Simulation summary

AlCTa2 in P63/mmc, No. 194, Ge diffusing by the vacancy mechanism, replacing aluminum, with an aluminum-site vacancy as its partner by PBEsol on r2SCAN geometries (remark: the same calculation in r2SCAN missed its lab check) → Q at fixed vacancy concentration 0.52 eV
vanadium nitride in P-6m2, No. 187, Rh diffusing by the vacancy mechanism, replacing nitrogen, with a nitrogen-site vacancy as its partner by r2SCAN (remark: this method missed its lab check; may not be converged with the cell's size; an upper bound) → Q at fixed vacancy concentration 2.49 eV
nickel monosilicide in Pnma, No. 62, La diffusing by the vacancy mechanism, at a Si lattice site with a paired Si vacancy, cell axes ordered b < a < c by r2SCAN (remark: this method missed its lab check; may not be converged with the cell's size; an upper bound) → Q at fixed vacancy concentration -0.50 eV
CoSi2 in Fm-3m, Rh migration by the vacancy mechanism, on Co's site, paired with a vacancy of Co by optB86b-vdW on r2SCAN geometries (remark: the same calculation in r2SCAN missed its lab check; an upper bound) → Q at fixed vacancy concentration 2.28 eV
ruthenium monosilicide in Pm-3m, No. 221, Cd diffusing by the vacancy mechanism, replacing ruthenium, with a ruthenium-site vacancy as its partner by r2SCAN (remark: this method missed its lab check; may not be converged with the cell's size) → Q at fixed vacancy concentration 3.27 eV
hafnium carbide in Fm-3m, No. 225, Sb diffusing by the vacancy mechanism, replacing hafnium, with a hafnium-site vacancy as its partner by RPBE on r2SCAN geometries (remark: the same calculation in r2SCAN missed its lab check; a lower path may be missing) → Q at fixed vacancy concentration 3.15 eV
scandium trialuminide in Pm-3m, No. 221, Sb diffusing by the vacancy mechanism, replacing aluminum, with an aluminum-site vacancy as its partner by optB86b-vdW on r2SCAN geometries (remark: the same calculation in r2SCAN missed its lab check) → Q at fixed vacancy concentration 0.62 eV
nickel disilicide in Fm-3m, No. 225, La diffusing by the vacancy mechanism, replacing silicon, with a silicon-site vacancy as its partner by RPBE on r2SCAN geometries (remark: the same calculation in r2SCAN missed its lab check; an upper bound) → Q at fixed vacancy concentration -0.94 eV
RuTi in Pm-3m, No. 221, La diffusing by the vacancy mechanism, replacing titanium, with a titanium-site vacancy as its partner by r2SCAN (remark: this method missed its lab check; an upper bound) → Q at fixed vacancy concentration 2.09 eV
ditungsten carbide in P-31m, No. 162, Cr diffusing by the vacancy mechanism, replacing tungsten, with a tungsten-site vacancy as its partner by PBEsol on r2SCAN geometries (remark: the same calculation in r2SCAN missed its lab check) → Q at fixed vacancy concentration 2.34 eV
ruthenium aluminide in Pm-3m, No. 221, La diffusing by the vacancy mechanism, replacing aluminum, with an aluminum-site vacancy as its partner by RPBE on r2SCAN geometries (remark: the same calculation in r2SCAN missed its lab check; a structure wasn't relaxed in its final electronic state; an upper bound; the vacancy wasn't relaxed in its final electronic state) → Q at fixed vacancy concentration 2.52 eV
AlOs in Pm-3m, No. 221, Ta diffusing by the vacancy mechanism, initial configuration Ta on Os site plus V(Os), ground-state pair has Ta shifted to the Al site by optB86b-vdW on r2SCAN geometries (remark: the same calculation in r2SCAN missed its lab check; an upper bound) → Q at fixed vacancy concentration 2.56 eV
trimolybdenum silicide in Pm-3n, No. 223, Re diffusing by the vacancy mechanism, replacing molybdenum, with a molybdenum-site vacancy as its partner by optB86b-vdW on r2SCAN geometries (remark: the same calculation in r2SCAN missed its lab check) → Q at fixed vacancy concentration 2.72 eV
TiN in Fm-3m, Ca migration by the vacancy mechanism, on Ti's site, paired with a vacancy of Ti by r2SCAN (remark: this method missed its lab check) → Q at fixed vacancy concentration 3.68 eV
Al3Ni2 in P-3m1, No. 164, Ge diffusing by the vacancy mechanism, replacing aluminum, with an aluminum-site vacancy as its partner by PBEsol on r2SCAN geometries (remark: the same calculation in r2SCAN missed its lab check; an upper bound) → Q at fixed vacancy concentration 0.52 eV
purple plague in Fm-3m, No. 225, Zr diffusing by the vacancy mechanism, replacing aluminum, with an aluminum-site vacancy as its partner by r2SCAN (remark: this method missed its lab check) → Q at fixed vacancy concentration 0.79 eV
molybdenum monocarbide in P-6m2, No. 187, Zn diffusing by the vacancy mechanism, replacing molybdenum, with a molybdenum-site vacancy as its partner by optB86b-vdW on r2SCAN geometries (remark: the same calculation in r2SCAN missed its lab check) → Q at fixed vacancy concentration 2.32 eV
zirconium carbide in Fm-3m, No. 225, Ta diffusing by the vacancy mechanism, replacing zirconium, with a zirconium-site vacancy as its partner by RPBE on r2SCAN geometries (remark: the same calculation in r2SCAN missed its lab check; a lower path may be missing) → Q at fixed vacancy concentration 5.06 eV
niobium diboride in P6/mmm, No. 191, Au diffusing by the vacancy mechanism, replacing niobium, with a niobium-site vacancy as its partner by optB86b-vdW on r2SCAN geometries (remark: the same calculation in r2SCAN missed its lab check) → Q at fixed vacancy concentration 4.74 eV
niobium carbide in Fm-3m, No. 225, Ca diffusing by the vacancy mechanism, replacing niobium, with a niobium-site vacancy as its partner by PBEsol on r2SCAN geometries (remark: the same calculation in r2SCAN missed its lab check; the ideal crystal is unstable in this method) → Q at fixed vacancy concentration 5.37 eV
NiAl in Pm-3m, Ir migration by the vacancy mechanism, starting from Ir on Al's site and a vacancy of Al, whose lowest pair has Ir moved to Ni's site by RPBE on r2SCAN geometries (remark: the same calculation in r2SCAN missed its lab check; a lower, disordered structure isn't counted; an upper bound) → Q at fixed vacancy concentration 1.62 eV
IrAl in Pm-3m, Co migration by the vacancy mechanism, on Al's site, paired with a vacancy of Al by RPBE on r2SCAN geometries (remark: the same calculation in r2SCAN missed its lab check) → Q at fixed vacancy concentration 2.65 eV